Computed values

* bixbyite In$_{2}$O$_{3}$ in No. 206, magnesium substituting for indium (MgIn), charge 0, spin 1/2, on the In site with 6 O at a mean 2.19 Å, about C2 symmetry, nucleus: In with 5 O at 2.12 to 2.21 Å, 2.51 Å from the atom with the most spin, mean of 2 alike: DD-PBE0 on HSE06 geometries (remark: a lower, rearranged state exists; the isotropic part lacks core polarization) isotropic hyperfine coupling constant a$_{iso}$ for ¹¹⁵In -138 MHz, anisotropic ¹¹⁵In hyperfine interaction constant b (A∥ = a + 2b) 2.12 MHz